First-principles data

| crystal | symmetry | functional | shear modulus μ [GPa] | Young's modulus [GPa] | Poisson ratio (ν) | theoretical density [g/cm^3] | bulk modulus B [GPa] | A^U |
|---|---|---|---|---|---|---|---|---|
| CuMnHfS4 | Imma | r2SCAN meta-GGA | 33.8 | 89.0 | 0.32 | 5.29 | 80.6 | 0.63 |
| FePt4 | I4/m | r2SCAN meta-GGA | 76.2 | 207 | 0.36 | 18.7 | 247 | 0.50 |
| Ca2PdF6 | P4_2/mnm | r2SCAN meta-GGA | 21.6 | 59.3 | 0.37 | 3.63 | 73.8 | 5.6 |
| TaNbVRu | P4mm | r2SCAN meta-GGA | 97.5 | 256 | 0.32 | 11.3 | 231 | 0.09 |
| SmPtAl | Pnma | r2SCAN meta-GGA | 34.4 | 93.9 | 0.36 | 10.1 | 115 | 0.58 |
| BaPd3Sn2 | P6mm | r2SCAN meta-GGA | 26.8 | 72.9 | 0.36 | 8.51 | 82.3 | 0.34 |
| HfRh8 | I4/mmm | r2SCAN meta-GGA | 134 | 342 | 0.28 | 12.9 | 257 | 0.45 |
| Zr4BN | Imma | r2SCAN meta-GGA | 63.4 | 163 | 0.28 | 6.12 | 125 | 1.4 |
| Pb2TmSbO6 | R-3 | r2SCAN meta-GGA | 59.1 | 155 | 0.31 | 9.45 | 135 | 0.39 |
| Pd3Ge | Pm-3m | r2SCAN meta-GGA | 55.2 | 150 | 0.36 | 11 | 178 | 0.57 |
| ZnGaAl2 | P4/mmm | r2SCAN meta-GGA | 24.7 | 67.3 | 0.36 | 4.95 | 81.8 | 0.15 |
| Sc2Rh3Al | Cmmm | r2SCAN meta-GGA | 75.6 | 197 | 0.30 | 7.66 | 167 | 0.11 |
| hexagonal Laves phase GdRu2 | - | r2SCAN meta-GGA | 28.5 | 80.7 | 0.42 | 11.1 | 161 | 0.09 |
| HfZrAs2S2 | Imm2 | r2SCAN meta-GGA | 72.4 | 178 | 0.23 | 7.00 | 109 | 0.45 |
| Ti5ZnBi2 | I4/mcm | r2SCAN meta-GGA | 60.6 | 152 | 0.25 | 8.07 | 101 | 0.06 |
| AuP | Imma | r2SCAN meta-GGA | 23.4 | 60.5 | 0.29 | 8.30 | 10.7 | 25 |